Simulation summary

Calculations on Cs6TaNbPo8 (P-43m) with r²SCAN yield an electron effective mass m* of 0.90 m0.
Calculations on cubic Ca-In compound CaIn₃ (Pm3̄m) (on the lattice of CaPb3) with r²SCAN yield a polycrystalline shear modulus in the Voigt-Reuss-Hill approximation of 12.17 GPa, a VRH-averaged elastic modulus E of 30.57 GPa, a second-order elastic constant C11 of 35.99 GPa, a second-order elastic constant C12 of 13.32 GPa, a second-order elastic constant C44 of 12.76 GPa and a polycrystalline Poisson's ratio ν (Hill average) of 0.256.
Calculations on L12 Pt₃Ag (Pm3̄m) (+1.5% uniaxial strain along [111]) with HSE yield a calculated E_gap of 0.00 eV.
Calculations on trigonal LaGeNbO₆ (P3̄1c) with r²SCAN yield a polycrystalline shear modulus in the Voigt-Reuss-Hill approximation of 57.16 GPa, a VRH-averaged elastic modulus E of 152.4 GPa, a second-order elastic constant C11 of 281.4 GPa, a second-order elastic constant C12 of 140.8 GPa and a second-order elastic constant C13 of 99.25 GPa.
With HSE, we obtain for GeSb2Se4 (I-4m2) (remark: doubtful: it includes the strain energy of another functional's geometry) a formation energy of -0.13 eV/atom.
With HSE, we obtain for trigonal HgCd₅S₂Te₄ (P3m1) a calculated E_gap of 0.81 eV.
Calculations on Cd2Zn3SeSTe3 (Cm) (Cm order with 67% unlike pairs) with Stillinger-Weber (force field) yield an atomic volume of 27.4 Å³/atom.
With DFT-LDA, we obtain for orthorhombic chromium nickel boride Cr₂NiB₂ (Immm) a DOS within ~0.2 eV of EF of 0.585 states/eV per atom.